Task: estimate the HSE06 result for the (0 1 0) surface of In₅Cl₃I₂ [C2/m, monoclinic] (7.2 Å thick film) (remark: doubtful: the cell's symmetry or starting geometry may have kept it from a lower structure).
Answer: ionization energy 5.5 eV

Task: estimate the HSEsol result for the (0 1 0) surface of Mg₂AgInS₄ [Cm, monoclinic] (10.1 Å thick film).
Answer: ionization energy 6.2 eV

Q: What does LAK give for the (1 1 0) surface of gallium arsenate (GaAsO₄) [C222₁, orthorhombic] (5.0 Å thick film)?
A: The ionization energy is 8.8 eV.

Q: What does PBEsol give for the (010) surface of Ga2AlAs3 [Cc] (3.5 Å film)?
A: The ionization energy is 5.4 eV.

Q: What does PBEsol give for the (1 0 0) surface of PbTi₂O₅ [Pmmn, orthorhombic] (9.3 Å thick film)?
A: The ionization energy is 5.5 eV.

Task: estimate the HISS result for the (1 0 0) surface of Al₃B₂As₅ [Imm2, orthorhombic] (7.4 Å thick film).
Answer: ionization energy 5.9 eV

Q: What does HSE06+D3 give for a two-dimensional structure of rhombohedral arsenic telluride (1L)?
A: The ionization energy is 5.1 eV.

Q: What does PBEsol give for a two-dimensional structure of MoSSe (remark: doubtful)?
A: The ionization energy is 6.1 eV.

Q: What does HSE06 give for the (1 1 0) surface of TiSnS₂Se₂ [Imm2, orthorhombic] (15.3 Å thick film) (remark: doubtful: this k-mesh is coarse for a metal)?
A: The ionization energy is 6.4 eV.

Q: What does r²SCAN+D3(BJ) give for a two-dimensional structure of Ca₂CdI₆ [P3̄1m, trigonal] (4-layer-thick film) (remark: doubtful: the cell may not be fully relaxed)?
A: The ionization energy is 6.8 eV.

Q: What does r2SCAN give for the (11-20) surface of Rb2YScS4 [P-3m1] (7.8 Å film)?
A: The ionization energy is 4.6 eV.

Task: estimate the HSE06 result for a neutral S-on-Br antisite (SBr) in a sheet of ZrS₂Br₂ (30 atoms/cell) (remark: doubtful).
Answer: ionization energy 6.7 eV